Calculated properties

ErNiP [P63/mmc], (10-14) surface
functional: RPBE
DFT-RPBE adsorption energy Ead of molecularly adsorbed N2: -0.62 eV